First-principles data

Crystal & System & Functional & Remark & Segregation energy from a substitutional site in bulk Rh (negative if bound) (most stable site) [eV] \\
\hline
interfacial Ni in the Rh(111)/Ta-TaN(0001) coincidence interface (Ta-terminated TaN, WC structure type) & one solute atom per 1.00 nm², matched at 16:13 surface cells, rotated by 13.9°, TaN strained by 1.5% and 1.5% & PBEsol & not checked against measurements; an idealized interface, with no sites tried inside the TaN & -0.29 \\
In at the Σ11 (113)[1$\bar{1}$0] symmetric tilt grain boundary of fcc Rh & one solute atom per 0.84 nm² & RPBE & the same calculation in r2SCAN missed its lab check & -0.34 \\